Simulation summary

Ba4Sb3As [No. 1] / vdW-DF-cx (remark: doubtful: it includes the strain energy of another functional's geometry) / energy of mixing from BaSb and BaAs in the C2/m structure 14.88 meV/atom